Simulation summary

Q: What does rev-vdW-DF2 give for BOC(CH3)(CHC(CH3)(O))/Ru(0001) (remark: some starts fell apart, so it may be short-lived)?
A: The smallest bond length between B of the adsorbate and Ru of the surface is 2.12 Å, the smallest bond length between C of the adsorbate and Ru of the surface is 2.15 Å, the smallest bond length between O of the adsorbate and Ru of the surface is 2.04 Å, the r(B–O) within the adsorbate is 1.36 Å, the longest oxygen-carbon bond length in the adsorbate is 1.49 Å and the longest C–C bond in the adsorbed species is 1.51 Å.